Calculated properties

At the r2SCAN+U level, KUBr5 (space group C2/c) shows a magnitude of m_s(U) with SOC of 1.82 μ_B.